Calculations on a neutral Si-on-Mg antisite in MgRuCoSi in F$\bar{4}$3m (32-atom cell) with LDA yield a density of states within about 0.4 eV of the Fermi energy of 0.480 states/eV per atom.
With HSE06, we obtain for As substituting for Sb (site 5 of 5) in Ga5AlPSb5 in P1 (1 in 10) a calculated widest gap in the density of states around E$_F$ of 0.502 eV and a calculated energy separation between the highest filled and lowest empty states of 0.502 eV.
With optPBE-vdW, we obtain for an Ir dopant on a Pt site (next to 8 Pt and 4 Zn) in Pt$_5$Pd$_2$Zn in I4/mmm (1 in 25) an energy of substitution of 0.39 eV.
With PET-MAD-S 1.6 (machine-learned potential), we obtain for a neutral native Ge interstitial in Ge$_2$Si in C222$_1$ (24-atom cell, Ge-rich) an energy of formation of 2.02 eV.
Calculations on Nb5Se4 in I4/m with MS1 (remark: doubtful: the average over energy may be far from the value at the Fermi level itself, and can even change the other way) yield a density of states within about 0.4 eV of the Fermi energy of 0.526 states/eV per atom.
Calculations on a neutral Ta-on-vanadium antisite in Ta$_4$V$_3$ in P6/mmm (28-atom cell) with r2SCAN yield a density of states within about 0.4 eV of the Fermi energy of 0.933 states/eV per atom.
With HSE06, we obtain for a slab cut parallel to the (101) plane of Ta$_2$Al (about 10 Å thick, with Ga for the outermost Al) a work function φ of 4.09 eV.
Calculations on a Cu dopant on a Mg site in Mg$_2$AuZn$_3$ in R$\bar{3}$m (1 in 8) with r2SCAN (remark: doubtful) yield a density of states within about 0.4 eV of the Fermi energy of 0.213 states/eV per atom.
Calculations on a Cl dopant on a Te site in Sc$_3$As$_2$Te in P6$_3$/mmc (1 in 8) with r2SCAN yield a density of states within about 0.4 eV of the Fermi energy of 0.320 states/eV per atom.
Calculations on cubic inverse perovskite Ca$_3$SiO with HSE06 yield a strong-absorption onset (α = 10 μm⁻¹) of 0.719 eV, a R(589 nm) of 32.91 %, a real part of the complex refractive index at 589 nm of 3.057, an extinction coefficient κ (λ = 589 nm) of 1.330, a real part of the complex refractive index at 193 nm of 1.024 and an extinction coefficient κ (λ = 193 nm) of 1.584.
Calculations on the (100) surface of KAgF5 in C2/m (8.5 Å film) with HSE06 yield a work function φ of 9.28 eV.
With optB88-vdW, we obtain for La$_6$Rh$_{10}$Pt$_2$Ga$_3$As$_9$ in C2 (middle pair) (remark: doubtful: it includes the strain energy of another functional's geometry) a pair association energy (negative favors association) of -0.184 eV.
Calculations on a neutral vacancy on the As sublattice in zircon-type scandium arsenate (36-atom cell) with r2SCAN yield a total spin moment m$_s$ of the cell of 1 Bohr magnetons and a largest atomic spin magnetic moment of 0.405 Bohr magnetons.
Calculations on BaBi$_3$ in Pm$\bar{3}$m with r2SCAN+SOC (remark: doubtful) yield a density of states within about 0.4 eV of the Fermi energy of 0.655 states/eV per atom.
Calculations on MnPt$_2$Al$_4$ in R$\bar{3}$m with LDA yield a net magnetization of 0.25 μB per atom.
With MACE-MPA-0 (machine-learned potential), we obtain for the (100) facet of BaSrRhO$_3$ in C2/m (13.0 Å film) an E$_{surf}$ of 0.51 J/m2.
Calculations on the (101) surface of La5Zn4Al in P4/mmm (10.9 Å film) with PBEsol yield an E$_{surf}$ of 1.14 J/m2.
Calculations on SnPbGe$_4$Si$_{10}$ in Amm2 with optB88-vdW yield a hole conductivity effective mass (directional harmonic mean) of 0.116 m0, a median optical transition energy of 3.134 eV and an alloy formation enthalpy from the I$\bar{4}$2m parent compounds SnGe$_2$Si$_5$ and PbGe$_2$Si$_5$ of 0.604 meV atom⁻¹.
With HSE06, we obtain for Be substituting for Ga in zinc-blende GaSb in F-43m (1 in 16) (remark: doubtful: it includes the strain energy of another functional's geometry) an energy of substitution of 0.91 eV.
With OFR2, we obtain for CdPtSi in Pnma (remark: doubtful: it includes the strain energy of another functional's geometry) an enthalpy of formation of -0.38 eV atom⁻¹.
With HSE06, we obtain for the (11$\bar{2}$0) facet of Sr$_2$PtNiO$_6$ in R$\bar{3}$ (5.6 Å film) a calculated band gap of 1.20 eV.
Calculations on Hf$_3$Zr$_5$C$_4$S$_2$O$_2$ in Pm with SevenNet-l3i5 (machine-learned potential) yield a G$_H$ of 74.29 GPa, a Young's modulus (Voigt–Reuss–Hill average) of 197.4 GPa, a maximum phonon frequency at Γ (simulation cell) of 601.5 cm^-1, an alloy formation enthalpy from the R$\bar{3}$m parent compounds Zr$_4$C$_2$SO and Hf$_4$C$_2$SO of 1.702 meV atom⁻¹, a Poisson's ratio from the Hill-averaged bulk and shear moduli of 0.329 and a polycrystalline P-wave velocity of 5.904 km/s.
With SevenNet-0 (machine-learned potential), we obtain for Sr$_4$Ni$_4$Sn$_2$Si$_3$Ge$_3$ in Cm a G$_H$ of 19.77 GPa, a Young's modulus (Voigt–Reuss–Hill average) of 54.10 GPa, a maximum phonon frequency at Γ (simulation cell) of 296.9 cm^-1, an alloy formation enthalpy from the Cm parent compounds Sr$_2$Ni$_2$SnSi$_3$ and Sr$_2$Ni$_2$SnGe$_3$ of 3.097 meV atom⁻¹, a Poisson's ratio from the Hill-averaged bulk and shear moduli of 0.368 and a polycrystalline P-wave velocity of 4.099 km/s.
Calculations on a Br dopant on a Se site (next to 3 Sn) in TaSn$_3$S$_4$Se$_4$ in P2/m (1 in 8) with GAM (remark: doubtful: it includes the strain energy of another functional's geometry) yield an energy of substitution of -0.43 eV.